Gd$_3$CuO$_6$ (P$\bar{1}$) by HISS => net magnetic moment μ 2.10 μB/atom
FeMnPtPd$_2$Ni$_3$ (Pm) by optB86b-vdW => net magnetic moment μ 1.18 μB/atom
Co$_2$Pt$_2$Ni$_7$ (C2/m) by DFT-r2SCAN => net magnetic moment μ 0.89 μB/atom
TiPt$_2$Al$_4$ (R$\bar{3}$m) by HSE12s => net magnetic moment μ 0.19 μB/atom
MnPt2Ni9 (P-3m1), (0001) surface, 12.4 Å film by DFT-PBEsol => net magnetic moment μ 0.85 μB/atom
MnZn2N3 (Cmc21) by HISS (remark: not the ground state) => net magnetic moment μ 0.33 μB/atom
Mn2Pd3Cu (P4/mmm) by N12 (remark: not the ground state) => net magnetic moment μ 1.45 μB/atom
MnAgCuAl (F$\bar{4}$3m) by DFT-r2SCAN => net magnetic moment μ 0.93 μB/atom
RbKMnF$_6$ (F$\bar{4}$3m) by r2SCAN+rVV10 => net magnetic moment μ 0.33 μB/atom
CsCrSe2 (R3m) by DFT-r2SCAN => net magnetic moment μ 0.75 μB/atom
ZrTiAg, (100) film, approximately 9 Å thick, with Hg on the outermost Ag sites by DFT-r2SCAN => net magnetic moment μ 0.22 μB/atom
RhNiCuZn(110) surface (F$\bar{4}$3m), 8.2-Å-thick slab by vdW-DF-cx (remark: doubtful: the smearing may have much effect on the result) => net magnetic moment μ 0.06 μB/atom